Calculated properties

We ran MACE-MPA-0 (machine-learned potential) on the point defect V_{Fe}^{0} (site 2 of 3) in ScFeAl (#38) (36-atom host supercell, chemical potentials taken from the elemental phases) and found that its formation energy is 1.29 eV.
We ran r2SCAN+rVV10 on ordered SrPb2I5.5Br0.5 (#6) and found that its volume is 42.7 Å³/atom.
When a thin (100)-oriented layer of Ca4GeS5 (≈9-Å-thick layer with the outermost Ca substituted by Pb, indices in the ordered crystal's lattice basis) is calculated with DFT (r2SCAN), the calculated band gap is 1.96 eV.
When Ca3Ni2Sn4 (C2/m) is calculated with DFT (r2SCAN), the lattice constant a is 11.20 Å, the lattice constant b is 4.573 Å and the lattice constant c is 8.668 Å.
We ran DFT (r2SCAN) on the point defect Cd_{In} in ordered In0.5Ga0.5F3 (#148) (1 out of 4) and found that its net spin moment of the cell is 1 μB and its largest spin moment on one atom is 0.175 μB.
We ran hybrid DFT (HSE06) on the (11-20) surface of SrRhO6I (#149) (film 5.2 angstroms in thickness) and found that its electron affinity is 4.15 eV.
We ran r2SCAN+rVV10 on a sheet of MnCoSe2 (P-4m2) (2 layers) and found that its density of states within about 0.2 eV of the Fermi level is 0.621 states/eV per atom, its spin polarisation near the Fermi level is 26.45 % and its largest spin moment on one atom is 3.734 μB.
When the point defect Co_{Sn} in rutile tin dioxide (#136) (1 out of 8) is calculated with DFT (r2SCAN), the net spin moment of the cell is 1 μB and the largest spin moment on one atom is 0.885 μB.
When the point defect Fe_{Pt} (5-fold site) in Sr3Pt4Ga7 (#2) (1 out of 8) is calculated with DFT (r2SCAN) (remark: doubtful), the substitution energy is 2.76 eV.
We ran PET-OMat-S (machine-learned potential) on ordered Sn0.875Si0.125 (#115) and found that its volume is 34.5 Å³/atom.
We ran SevenNet-l3i5 (machine-learned potential) on the (110) surface of Li2BrI (I-42d) (10.7 Å film) and found that its surface energy is 0.14 J/m2.
We ran DFT-PBEsol on the point defect Ti_{Ru}^{0} (next to 8 Ti) in Ti2Ru3IrAl2 (#123) (32-site supercell) and found that its density of states within about 0.4 eV of the Fermi level is 0.476 states/eV per atom.
We ran TASK on the (001) surface of TmAu2 (#139) (film 9.0 angstroms in thickness) and found that its calculated band gap is 0.00 eV.
We ran DFT-PBEsol on the (11-20) surface of GdCd2 (#191) (film 7.4 angstroms in thickness) and found that its surface energy is 1.13 J/m2.
We ran BEEF-vdW on the (001) surface of Au3Cu2 (#12) (film 13.4 angstroms in thickness) and found that its work function is 5.04 eV.
When ordered InP0.625As0.375 (#8) is calculated with hybrid DFT (HSE06), the calculated widest gap near the Fermi level is 0.938 eV and the calculated gap between filled and empty levels is 0.938 eV.
When the (100) surface of Ta3Mo (#139) (film 9.2 angstroms in thickness) is calculated with DFT (LDA), the density of states within about 0.2 eV of the Fermi level is 1.083 states/eV per atom.
When the point defect Mo_{Sc} in Sc2SbTe (#166) (1 out of 14) is calculated with DFT (r2SCAN), the substitution energy is 4.02 eV.
When the point defect V_{Nb}^{0} (site 3 of 5) in TiNb14Al (#123) (32-site supercell) is calculated with hybrid DFT (HSE06), the density of states within about 0.4 eV of the Fermi level is 0.975 states/eV per atom.
We ran hybrid DFT (HSE06) on the point defect Ge_{O} (site 1 of 4) in Ba2ZnO3 (#15) (1 out of 12) and found that its mean distance from the doped site to its 2 nearest neighbours is 2.182 Å and its change in volume per atom is 10.65 %.
We ran optB88-vdW on Ca4Au2Ge (#166) and found that its density of states within about 0.2 eV of the Fermi level is 0.342 states/eV per atom.
When Mo4InGeC2 (#187) is calculated with DFT-PBEsol (remark: without LO-TO splitting), the highest zone-center phonon frequency is 619 cm-1.
We ran DFT-PBEsol on the (100) surface of MgAg2Cu (#119) (film 9.8 angstroms in thickness) and found that its surface energy is 1.18 J/m2.
When YHf5N6 (#12) is calculated with DFT (r2SCAN), the lattice constant a is 5.604 Å, the lattice constant b is 9.702 Å and the lattice constant c is 5.614 Å.
We ran DFT (r2SCAN) on the (001) surface of TlFeBr4 (#52) (film 5.1 angstroms in thickness) (remark: not the ground state) and found that its surface energy is 0.06 J/m2.
We ran DFT (r2SCAN) on the point defect Co_{Nb}^{0} in NbCo4Cu (#216) (24-site supercell) and found that its density of states within about 0.4 eV of the Fermi level is 0.939 states/eV per atom, its spin polarisation near the Fermi level is -53.42 %, its net spin moment of the cell is 27.6 μB and its largest spin moment on one atom is 2.153 μB.
We ran SevenNet-l3i5 (machine-learned potential) on the point defect In_{Ag} in AgCuAu2Sn2 (#12) (1 out of 6) and found that its substitution energy is 0.10 eV.
We ran HISS+SOC on the (100) surface of ordered In0.8Ga0.2P0.8As0.2 (#119) (film 8.2 angstroms in thickness) and found that its calculated band gap is 1.95 eV.
We ran DFT-PBEsol on CsRb2Ag3Sb2 (#166) and found that its volume is 33.2 Å³/atom.
When the (100) surface of SnGe2 (#119) (6.3-Å-thick slab passivated with hydrogen) is calculated with hybrid DFT (HSE06), the electron affinity is 3.45 eV.
When YFeB (#129) is calculated with SevenNet-l3i5 (machine-learned potential), the bulk modulus is 77 GPa.
We ran r2SCAN+D3(BJ) on a neutral Te interstitial in RhTe6Cl3 (R-3c) (40-atom cell) and found that its largest shift of a host atom is 1.696 Å.